Calculated properties

crystal & symmetry & case & method & remark & result \\
\hline
gaseous Zn(CH2Ph)Cl & - & name: (benzyl)chlorozinc & G0W0@ωB97X-D3(BJ)//ωB97X-D3(BJ) & not checked against measurements & binding energy of occupied level 20 (counted from the highest, with levels of like energy grouped) 24.2 eV; binding energy of occupied level 21 (counted from the highest, with levels of like energy grouped) 24.3 eV; binding energy of occupied level 22 (counted from the highest, with levels of like energy grouped) 26.5 eV \\
ZrHfO4 & Pc & complex of N substituting for O and Al substituting for Zr, spin-1/2 center of approximate C1 symmetry in the -1 charge state, on the O site bonded to 1 Hf and 2 Zr (mean bond length 2.11 Å), polar o-phase, Hf and Zr ordered on alternate (001) planes & r2SCAN on HSE06 geometries & - & net spin on all the Al atoms -0.01 electrons; net spin on all the Hf atoms -0.01 electrons; net spin on all the N atoms 0.86 electrons; net spin on all the O atoms 0.16 electrons; net spin on all the Zr atoms -0.01 electrons \\
Ga vacancy near the pseudomorphic Al0.25Ga0.75N/GaN(0001) interface & - & 6.2 Å into GaN from interface 1, Ga-face GaN (0001) / Al0.25Ga0.75N, 4-fold N coordination & TASK & one site in one model; one charge is only metastable; the defect moves or rebonds away from this site; a broken-symmetry spin state; the same calculation in HSE06 missed its lab check & transition level above valence band of GaN (+2/+1) -0.33 eV \\
pre-reaction complex for the gas-phase abstraction reaction NiCl2 + GeH3 → NiCl + GeH3Cl & - & 2S+1 = 2 & r2SCAN-D4//ωB97X-D3(BJ) & not checked against measurements & enthalpy at 298 K relative to the separated reactants -164.3 kJ/mol \\